Within DFT-HSE06, the N_Ge defect in diamond-cubic Ge (μ_tot(q = 0) = 1 μB, μ_tot(q = -1) = 0 μB, q = 0 in a metastable atomic configuration) is found to have a ΔQ (0/-1) of 3.58 amu^½ Å and a maximum atomic displacement between charge states 0 and -1 of 0.43 Å.

The Oᵢ defect in monoclinic HfO₂ (total magnetization (μB): 0 for q = +2, 1 for q = +1) was studied in DFT-r2SCAN (remark: one charge would lose its carrier to a band), where its ΔQ (+2/+1) equals 4.58 amu^½ Å and its maximum atomic displacement between charge states +2 and +1 equals 0.49 Å.

Sb on N's site in β-Si3N4 in P63/m (on the N site with 3 Si neighbours at a mean 1.74 Å, net spin 1 μB at charge +3 and 0 μB at charge +2, in a metastable form at charge +2) was studied in HISS (remark: it has rearranged away from the named sites), where its ΔQ (+3/+2) equals 2.01 amu^½ Å and its maximum atomic displacement between charge states +3 and +2 equals 0.15 Å.

Ni on Si's site in diamond cubic Si in Fd-3m (net spin 1 μB at charge +1 and 0 μB at charge 0) was studied in DFT-r2SCAN (remark: the spin is unsure), where its ΔQ (+1/0) equals 2.02 amu^½ Å and its maximum atomic displacement between charge states +1 and 0 equals 0.12 Å.